{"formula": "an O vacancy in amorphous Ga-Zn oxide (Ga:Zn = 1:2)", "case": "156-atom sample no. 3", "xc": "DD-PBE0", "remark": "a learned potential made the glass; not checked against measurements", "defect level +2/0 below EC (positive = below the CBM), with each charge state at its minimum-energy site [eV]": 0.78}
{"formula": "H interstitial in amorphous In-Zn-O (In:Zn = 1:3)", "case": "number of atoms: 153, sample index: 4", "xc": "HSE06", "remark": "a learned potential made the glass; not checked against measurements; the RPA puts such levels lower in energy", "E_CBM − ε(+1/-1) for the lowest-energy site at each q (hydride only at q = -1) [eV]": -1.01, "defect level +1/-1 below EC (positive = below the CBM), with each charge state at its minimum-energy site [eV]": -0.99}
{"formula": "F_O in amorphous In-Ga-Zn-O (In:Ga:Zn = 1:3:6)", "case": "O site originally coordinated by two Zn (1.92, 1.97 Å), one Ga (2.03 Å) and one In (2.23 Å)", "xc": "HISS", "remark": "a learned potential made the glass; not checked against measurements; one site in one model; the ion has left its site, so it's more like an interstitial near a neutral vacancy; a lower form of another sort isn't counted", "charge-state transition level (+/−) under the CBM [eV]": -0.07}
{"formula": "N_O in amorphous In-Ga-Zn-O (In:Ga:Zn = 3:1:2)", "case": "O site originally coordinated by four In atoms at 2.10, 2.18, 2.21 and 2.27 Å", "xc": "HSE06 (relaxed in HSE06)", "remark": "a learned potential made the glass; not checked against measurements, and a related check on crystals missed; one site in one model", "charge-state transition level (0/−) under the CBM [eV]": 0.83, "acceptor ionization energy (0/−) [eV]": 1.36}
{"formula": "self-trapped holes (a peroxide at charge +2) in amorphous In-Zn oxide (In:Zn = 2:1)", "case": "on atoms within a few Å of an O site at the top of the valence band, originally bonded to Zn at 1.98 Å, Zn at 1.98 Å, In at 2.09 Å, In at 2.21 Å", "xc": "HSE06", "remark": "a learned potential made the glass; not checked against measurements, and a related check on crystals missed; one site in one model", "charge-state transition level (2+/0) under the CBM [eV]": 1.20, "charge-state transition level (2+/0) referenced to the VBM [eV]": 0.61}
{"formula": "interstitial O in amorphous InGaZnO4", "case": "at a site where it rests at charge 0 as a peroxide ion, with O bonded to Ga at 2.00 Å, Zn at 2.28 Å, and O bonded to Ga at 1.93 Å, Zn at 2.14 Å, In at 2.43 Å", "xc": "HSE06 (relaxed in HSE06)", "remark": "a learned potential made the glass; not checked against measurements, and a related check on crystals missed; one site in one model; includes a lasting rearrangement of the glass; a lower form of another sort isn't counted", "charge-state transition level (−/2−) under the CBM [eV]": 1.53, "charge-state transition level (−/2−) referenced to the VBM [eV]": 0.90}
{"formula": "interstitial oxygen in amorphous indium gallium zinc oxide (In:Ga:Zn = 2:1:2)", "case": "at a site where it rests at charge 0 as a peroxide ion, with O bonded to Ga at 1.93 Å, In at 2.32 Å, In at 2.50 Å, and O bonded to Ga at 1.99 Å, Zn at 2.05 Å", "xc": "DD-PBE0", "remark": "a learned potential made the glass; not checked against measurements, and a related check on crystals missed; a single hole may be bound too weakly; one site in one model; includes a lasting rearrangement of the glass", "charge-state transition level (0/−) under the CBM [eV]": 0.60, "charge-state transition level (−/2−) under the CBM [eV]": 1.47, "acceptor ionization energy (0/−) [eV]": 2.49, "charge-state transition level (−/2−) referenced to the VBM [eV]": 1.62}
{"formula": "nitrogen substituting for oxygen in amorphous gallium zinc oxide with Ga:Zn = 1:5", "case": "O site originally coordinated by four Zn atoms at 1.93, 1.95, 1.95 and 2.02 Å", "xc": "HSE06", "remark": "a learned potential made the glass; not checked against measurements, and a related check on crystals missed; a single hole may be bound too weakly; one site in one model", "donor ionization energy (+/0) [eV]": 1.50, "charge-state transition level (0/−) under the CBM [eV]": 1.16, "charge-state transition level (+/0) referenced to the VBM [eV]": 0.99, "acceptor ionization energy (0/−) [eV]": 1.33}
{"formula": "interstitial hydrogen in amorphous indium gallium zinc oxide (In:Ga:Zn = 3:1:1)", "case": "number of atoms: 168, sample index: 1", "xc": "r2SCAN", "remark": "a learned potential made the glass; not checked against measurements; the RPA puts such levels lower in energy", "E_CBM − ε(+1/-1) for the lowest-energy site at each q (hydride only at q = -1) [eV]": -1.25, "defect level +1/-1 below EC (positive = below the CBM), with each charge state at its minimum-energy site [eV]": -0.87}
{"formula": "N_O in amorphous In-Ga-Zn-O (In:Ga:Zn = 10:1:1)", "case": "O site with Ga–O = 1.86 Å and In–O = 2.18, 2.24, 2.28 Å before defect formation", "xc": "r2SCAN", "remark": "a learned potential made the glass; not checked against measurements, and a related check on crystals missed; the RPA puts such levels lower in energy; one site in one model", "charge-state transition level (+/−) under the CBM [eV]": 0.74}
{"formula": "an interstitial O2 molecule in amorphous In-Ga-Zn oxide (In:Ga:Zn = 4:2:3)", "case": "at a site beside a void where it rests at charge 0 as a triplet O2 molecule, with O bonded to no metal, and O bonded to In at 2.59 Å", "xc": "DD-PBE0", "remark": "a learned potential made the glass; not checked against measurements, and a related check on crystals missed; one site in one model", "charge-state transition level (0/2−) under the CBM [eV]": 0.95}
{"formula": "N on O's site in amorphous In-Ga oxide (In:Ga = 1:1)", "case": "at an O site originally bonded to Ga at 1.83 Å, In at 2.11 Å, In at 2.16 Å", "xc": "HISS", "remark": "a learned potential made the glass; not checked against measurements, and a related check on crystals missed; one site in one model", "charge-state transition level (+/−) under the CBM [eV]": 1.15, "charge-state transition level (+/−) referenced to the VBM [eV]": 2.42}